Simulation summary

Q: What does r2SCAN ΔSCF on r2SCAN+rVV10 geometries give for a surface Co atom (bonded to 9 Co, and to Cl of the adsorbate; 0.1 Å above the adsorbate-free surface's top heavy atom; one of 7 alike) beside the adsorbed product of the step MoOCl4 → MoOCl3* + Cl* on pristine Co(0001) (coverage 1.19 per nm²) (remark: its lab check passed, but had no case like this; the product may have lower forms; about the mean of a spin-split line)?
A: The Co 2p3/2 CLS relative to the substrate component is -0.17 eV, the ΔBE_initial(Co 2p3/2) vs. substrate peak is -0.17 eV and the core-hole screening contribution to the Co 2p3/2 BE shift relative to the substrate signal is 0.00 eV.

Task: estimate the RPBE ΔSCF on r2SCAN+rVV10 geometries result for a surface Co atom (bonded to 7 Si, and to 2 C of the adsorbate; 0.4 Å below the adsorbate-free surface's top heavy atom) beside intact adsorbed CpH on clean CoSi2(111) with the surface stacking sequence Si/Co/Si (coverage 0.91 per nm²) (remark: its lab check passed, but had no case like this).
Answer: Co 2p3/2 CLS relative to the substrate component -0.10 eV